{"formula": "a-SiO2 slab with 4.1 surface OH per nm²", "case": "reaction O-H* + Ru(EtCp)2 → O-Ru(EtCp)* + EtCpH (Ru(EtCp)2 = bis(ethylcyclopentadienyl)ruthenium) at a full inhibitor layer of butanoic acid (bound by nPrCOOH + OH* → C4H7O2* + H2O; 3.4 per nm²), less one molecule per cell,, 1.45 nm² cell, gas at 10 Pa", "xc": "transition-state theory on r2SCAN+rVV10", "remark": "not checked against measurements; one patch of a glass that a learned potential made; the separated products may be too high; the slab has a lower form; with estimated vibrations", "log10 of the prefactor of desorption of the gaseous product in s⁻¹ at 250 °C": 20.5, "log10(k_des/s⁻¹) of the gaseous product at 250 °C": 10.0}